Formula & System & Method & Normal stress at 18% strain [GPa] & Normal stress at 18.75% strain [GPa] & Normal stress at 19.5% strain [GPa] \\
\hline
Mg substituting for Cu at the Σ5 (210)[001] symmetric tilt grain boundary in fcc Cu & one Mg atom per 0.14 nm² of boundary, pulled along its normal at 0 K with the lateral lattice held, 30-site bicrystal 3.6 Å across at its narrowest with boundaries 12 Å apart, strain counted from the clean bicrystal's length, tension positive & r²SCAN & 13.1 & 13.1 & 13.1 \\